Simulation summary

crystal, space group, system, method, remark, result, experimental value
Cu2ZnGeSe2Te2, Fmm2, -, LAK, -, density of states within about 0.2 eV of the Fermi level 0.044 states/eV per atom, -
AlB2-type manganese diboride, "P6/mmm, #191", -, optB88-vdW, -, magnetic moment 0.0 μB per atom, "saturation moment per atom 0.19 μB (per Mn atom, corrected for Mn3B4 impurity)"
GaFeRh2, "P4/mmm, #123", -, HSE06, -, calculated band gap 0.0 eV, -
Zr3CN2, "Immm, #71", -, PBEsol, -, volume 12 Å³ per atom, -
Sn3S2Se2Te2, P3m1, -, LDA+SOC, doubtful: it includes the strain energy of another functional's geometry, formation energy -0.3 eV per atom, -
MoPt2-type Pt2V, -, -, vdW-DF-cx, -, density of states within about 0.2 eV of the Fermi level 0.682 states/eV per atom; mean Fermi velocity 4.653 10⁵ m/s, -
chalcopyrite zinc silicon nitride, -, -2% (110) biaxial strain, HSE06, -, volume 10 Å³ per atom, -
CoAuAg2, R3m, -, EAM (force field), -, lowest optical phonon at the zone centre (negative if imaginary) 50.65 cm⁻¹, -
Pt3CuMo4, "Amm2, #38", -, PET-OMat-S (machine-learned potential), -, volume 15 Å³ per atom, -
L12 Rh3Nb, -, "(111) plane strained biaxially by -3%, remaining dimensions unchanged", LDA, -, density of states within about 0.2 eV of the Fermi level 0.520 states/eV per atom; mean Fermi velocity 5.609 10⁵ m/s, -
Zn2Mg2S2SeTe, "Pm, #6", -, PBEsol, -, hole mass (harmonic mean over directions) 0.385 m_e; shear modulus (Hill average) 18.99 GPa; Young's modulus (Hill average) 51.16 GPa; highest zone-centre vibration of the computed cell 350.9 cm⁻¹; energy of mixing from Zn4S2SeTe and Mg4S2SeTe in the Pm structure -3.102 meV/atom; Poisson's ratio (Hill average) 0.347, -
Zn2CdCaS4, "Amm2, #38", "uniaxially strained by +1.5% along [100], zero transverse strain", r2SCAN+D4, -, mean electronic relative permittivity 5.013; long-wavelength refractive index (mean over directions) 2.239, -
ordered Al0.5In0.5N, "P-4m2, #115", uniaxial strain ∥ [100]: +2%, PBEsol, -, "energy relative to the unstrained cell 3.283 meV/atom; uniaxial stress, positive in tension 4.140 GPa", -
ordered Hg0.5Zn0.5Te, "R3m, #160", -, AM05, -, volume 32 Å³ per atom, -
PtPdTe10, "P-1, #2", -, LDA, -, density of states within about 0.4 eV of the Fermi level 0.438 states/eV per atom, -
GaBaSi, "P-6m2, #187", lattice parameters set to BaCuSi values, r2SCAN+D3(BJ), -, "resistivity times mean free path, ρλ (in the basal plane) 16.91 10⁻¹⁶ Ω m²; resistivity times mean free path, ρλ (along c) 53.77 10⁻¹⁶ Ω m²", -